{"formula": "substitutional Ti on the Al sublattice at the Σ3 (112)/[11̄0] STGB in L1_2 Al₃Sc", "case": "one impurity atom per 1.64 nm²", "xc": "r²SCAN", "remark": "not checked against measurements", "solute binding energy at the most stable site relative to a substitutional site in bulk Al₃Sc, negative if bound [eV]": -1.25}